DFT results

Sr2MgSbAs (space group Cmc21) by r²SCAN -> calculated VBM–CBM gap 1.25 eV
KHfO3 (space group C2/m) by HSEsol+SOC (remark: without LO-TO splitting) -> highest-frequency Γ mode without LO–TO splitting 1058 cm⁻¹
BaSr4Ca (space group P4/mmm) by SCAN+rVV10 -> volume per atom 54.1 A^3/atom
HfZrRuZn (space group I4/mmm) by r²SCAN+SOC -> volume per atom 17.6 A^3/atom
GaGe2Sb (space group I-42d), at 1.5 GPa by HSE -> volume per atom 25.5 A^3/atom
ScSi2TaO8 (space group I-4m2) by HSE (remark: doubtful: it includes the strain energy of another functional's geometry) -> heat of formation -3.08 eV per atom
Ba2AuAs (space group R3m) by PET-OMAD-S (machine-learned potential) -> volume per atom 36.3 A^3/atom
AgBC4N4 (space group P-43m) by GGA-PBEsol -> volume per atom 18.4 A^3/atom